First-principles data

r2SCAN+rVV10 run on C10H26O6P2Sn in P-1 finished: gap slope with pressure = 11.7 meV/GPa, calculated gap slope with log volume = -0.12 eV, calculated least direct gap slope with log volume = 0.50 eV, hydrostatic bulk modulus = 10.4 GPa
r2SCAN+rVV10 run on S4UZr in C2/m finished: nearest neighbours (Zr–S) = 2.55 Å, nearest neighbours (U–S) = 2.68 Å
r²SCAN run on Ba8Sr in Cmcm finished: volume = 66 Å³ per atom
r2SCAN shifted to the HSE06 gap run on Cs3GdO8V2 in P-3m1 finished: refractive index at long wavelengths = 1.86, electronic permittivity = 3.45, refractive index at 589 nm = 1.90, birefringence at long wavelengths = 0.018, birefringence at 589 nm = 0.018, Abbe number = 30
r²SCAN run on Ti3Pd4As4 in I-42m finished: energy above hull = 80 meV/atom, cohesive energy = 4.48 eV/atom, density = 7.09 g/cm³
r²SCAN run on CaNi2Cu10 in Fmmm finished: reflectance (450 nm) = 57 %, reflectance (550 nm) = 62 %, reflectance (633 nm) = 65 %, reflectance (650 nm) = 66 %
r²SCAN run on Ir2La3Mg in Ibam finished: mean Bader charge (La) = 1.27 e, mean Bader charge (Mg) = 1.08 e, mean Bader charge (Ir) = -2.45 e
r²SCAN run on MgNiP in P-62m finished: interband ε2 (0.5 eV) = 44, interband ε2 (0.75 eV) = 17, interband ε2 (1 eV) = 9.5, interband ε2 (1.25 eV) = 7.6, interband ε2 (1.5 eV) = 6.0, interband ε2 (2 eV) = 8.2
r2SCAN+rVV10 run on Ag3KP2Rb2 in R-3m finished: electron density of states mass = 0.53 m_e, effective density of conduction states at 300 K = 9.6e+18 per cm³, distance to the next conduction band = 0.65 eV, hole mass = 1.3 m_e, hole density of states mass = 2.9 m_e, effective density of valence states at 300 K = 1.2e+20 per cm³
r²SCAN run on CuGeScSe3 in Cmcm finished: hole density of states mass = 2.0 m_e, effective density of valence states at 300 K = 7.2e+19 per cm³, distance to the next valence band = 0.44 eV
r²SCAN run on ScTaB4 in Immm finished: interband ε2 (3 eV) = 14, interband ε2 (5 eV) = 8.8
r²SCAN run on BaS3O9 in P21 finished: elastic constant (C44) = 10.0 GPa, elastic constant (C55) = 16.5 GPa, elastic constant (C66) = 12.2 GPa, elastic constant (C15) = -3.7 GPa, elastic constant (C25) = 3.2 GPa, elastic constant (C35) = 5.7 GPa